Computed values

AgGe₂PdSr in I4̄m2; r²SCAN; size of the Pd NMR quadrupolar coupling C_Q 36.2 MHz; highest Pd NQR frequency 10.9 MHz; principal EFG component V_zz at the Ag site 2.62 ×10²¹ V/m²; EFG asymmetry parameter η at the Ag site 0.00; principal EFG component V_zz at the Ge site 5.40 ×10²¹ V/m²; EFG asymmetry parameter η at the Ge site 0.04
N₂O₂RaSi₂ in Pbcn; r²SCAN; size of the O NMR quadrupolar coupling C_Q 2.06 MHz; highest O NQR frequency 0.604 MHz; principal EFG component V_zz at the N site -3.85 ×10²¹ V/m²; EFG asymmetry parameter η at the N site 0.08; size of the N NMR quadrupolar coupling C_Q 1.90 MHz; highest N NQR frequency 1.47 MHz
double perovskite Cl₆Cs₂NaYb; r2SCAN+rVV10; size of the Na NMR quadrupolar coupling C_Q 0.018 MHz; highest Na NQR frequency 0.009 MHz; principal EFG component V_zz at the Cl site 4.13 ×10²¹ V/m²; EFG asymmetry parameter η at the Cl site 0.16; size of the Cl NMR quadrupolar coupling C_Q 8.15 MHz; highest Cl NQR frequency 4.09 MHz
Hf₂NbPt in P4/mmm; r²SCAN; size of the Nb NMR quadrupolar coupling C_Q 70.5 MHz; highest Nb NQR frequency 11.8 MHz
KHfS2F in P21/m; r²SCAN; size of the Hf NMR quadrupolar coupling C_Q 883 MHz; highest Hf NQR frequency 188 MHz; principal EFG component V_zz at the F site 3.88 ×10²¹ V/m²; EFG asymmetry parameter η at the F site 0.16
CCoSc₂Zn in P4/mmm; r²SCAN; size of the Co NMR quadrupolar coupling C_Q 71.2 MHz; highest Co NQR frequency 15.3 MHz; principal EFG component V_zz at the Zn site -2.49 ×10²¹ V/m²; EFG asymmetry parameter η at the Zn site 0.00; size of the Zn NMR quadrupolar coupling C_Q 7.33 MHz; highest Zn NQR frequency 2.20 MHz
AgCoCuLa₂ in P2₁/m; r²SCAN; size of the Cu NMR quadrupolar coupling C_Q 28.4 MHz; highest Cu NQR frequency 15.4 MHz; principal EFG component V_zz at the Ag site -3.78 ×10²¹ V/m²; EFG asymmetry parameter η at the Ag site 0.32
TiFeRuGa in I-4m2; r²SCAN; size of the Ga NMR quadrupolar coupling C_Q 0.344 MHz; highest Ga NQR frequency 0.172 MHz
CsO₈RuV₂ in C2/m; r²SCAN; size of the Ru NMR quadrupolar coupling C_Q 13.2 MHz; highest Ru NQR frequency 3.88 MHz; principal EFG component V_zz at the V site -1.94 ×10²¹ V/m²; EFG asymmetry parameter η at the V site 0.36; size of the V NMR quadrupolar coupling C_Q 2.44 MHz; highest V NQR frequency 0.516 MHz
B₂Ca₃Ni₆Ru in R3̄m; r²SCAN; size of the Ru NMR quadrupolar coupling C_Q 157 MHz; highest Ru NQR frequency 47.1 MHz; principal EFG component V_zz at the B site -0.43 ×10²¹ V/m²; EFG asymmetry parameter η at the B site 0.00; size of the B NMR quadrupolar coupling C_Q 0.423 MHz; highest B NQR frequency 0.211 MHz
InRuO4 in P21/c; r²SCAN; size of the Ru NMR quadrupolar coupling C_Q 81.3 MHz; highest Ru NQR frequency 23.9 MHz
Co₇Ge₆Sc₄ in Im3̄m; r²SCAN; size of the Ge NMR quadrupolar coupling C_Q 14.2 MHz; highest Ge NQR frequency 2.37 MHz
Nb₄O₉Sr₂Ta in P4/mmm; r²SCAN; size of the Ta NMR quadrupolar coupling C_Q 2947 MHz; highest Ta NQR frequency 632 MHz
SrMgRhZn in R3m; r²SCAN; size of the Mg NMR quadrupolar coupling C_Q 9.37 MHz; highest Mg NQR frequency 2.81 MHz; principal EFG component V_zz at the Rh site 2.02 ×10²¹ V/m²; EFG asymmetry parameter η at the Rh site 0.00; principal EFG component V_zz at the Zn site 7.02 ×10²¹ V/m²; EFG asymmetry parameter η at the Zn site 0.00
AcKLi₂Sb₂ in P3̄m1; r2SCAN+rVV10; size of the Sb NMR quadrupolar coupling C_Q 32.8 MHz; highest Sb NQR frequency 9.83 MHz
CuVO3 in Im-3; r²SCAN; size of the O NMR quadrupolar coupling C_Q 1.61 MHz; highest O NQR frequency 0.470 MHz